First-principles data

* a-In-Ga-O (cation ratio In:Ga = 1:1), Ga atom (with a share of the trapped electrons; neighbours O at 1.88, 1.96, 2.00 and 2.22 Å; nearest metal In at 2.86 Å; 1.57 Å from the defect) at an O vacancy with one H 2.1 Å away (charge -1; as H on metal; the missing O was bonded to 2 In and 1 Ga; the metals nearest to the vacant site are Ga at 1.6 Å, In at 2.0 Å, In at 2.2 Å, In at 3.7 Å and Ga at 3.7 Å): LAK on r²SCAN geometries (remark: such values missed their lab check; a learned potential made the glass; it may ionize in a larger cell; metals trap two of the electrons, and in HSE06 such forms are almost never as stable as charge +1) quadrupole coupling C_Q of ⁷¹Ga -21.5 MHz, field-gradient asymmetry η 0.65
* extra cobalt atom in sp² amorphous BN, defect charge +1, energetically preferred site of each cell, arithmetic mean over cells: r2SCAN (remark: the glass is a bond-switching model) Bader charge of Co 0.92 e, net spin moment 2 μB
* surface reaction HF(a) → F(a) + H(a) over Si-terminated TaSi₂(101̄2) precovered by F at 19.6 per nm², lateral cell area: 1.53 nm²: optB88-vdW//rev-vdW-DF2 (remark: the same calculation in rev-vdW-DF2 missed its lab check on clean surfaces' barriers; the layer has a lower arrangement that the search missed; the surface itself rearranges; counts from the reactant's rearranged layer; the top may be too high, as its layer is in a higher form than the reactant's; may include a further rebuilding of the surface; a lower path, on which other bonds change too, may exist; it binds differently on the clean surface) energy of the transition state less that on the clean surface, both relative to the gas 1.56 eV
* hydroxylated monoclinic ZrO₂(1̄11) surface (4.5 bridging OH/nm²), surface Zr atom (bonded to 6 O, and to Cl of the adsorbate; 1.5 Å below the adsorbate-free surface's top heavy atom; one of 2 alike) beside intact adsorbed HfCp2Cl2, at a coverage of 0.75/nm²: r²SCAN ΔSCF on r²SCAN+rVV10 geometries (remark: its lab check passed, but had no case like this; partly dissociated, with a bond stretched by over 18%; at best metastable, as a reacted form is lower; a bond of the surface opens; less sure for a transition metal in a compound) core-level Zr 3d5/2 binding-energy shift (relative to the substrate's own line) 0.09 eV, initial-state part of the Zr 3d5/2 shift (relative to the substrate's own line) 0.11 eV, final-state (screening) part of the Zr 3d5/2 shift (relative to the substrate's own line) -0.02 eV
* amorphous Ga2O3, O atom (bonded to 3 Ga; 2.67 Å from the defect) at an O vacancy with one H 2.6 Å away (charge -1; as H on metal; the missing O was bonded to 4 Ga; the metals nearest to the vacant site are Ga at 1.5 Å, Ga at 1.8 Å, Ga at 2.3 Å, Ga at 2.3 Å and Ga at 3.3 Å): HSE06 on r²SCAN geometries (remark: such values missed their lab check; a learned potential made the glass; metals trap two of the electrons) quadrupole coupling C_Q of ¹⁷O 6.34 MHz
* zinc-blende ZnSe [F-43m], Fe on Zn's site, in its lowest form at each charge: DD-r²SCAN (remark: not checked against measurements) isotropic principal value of the elastic dipole (positive if it expands the crystal) (charge 0) 0.9 eV
* NbSi₂ [P6₂22], Au-on-Nb substitution (Au_Nb): optB86b-vdW on r²SCAN geometries (remark: not checked against measurements) solution energy (against bulk Au and bulk Nb) 3.40 eV
* wurtzite AlN with Li on 8.33% of the cation sites and Ti on 16.7% of the cation sites, stress-free, one quasi-random Al36Ti8Li4N48 cell: r²SCAN+rVV10 mean Bader charge of Li 0.88 e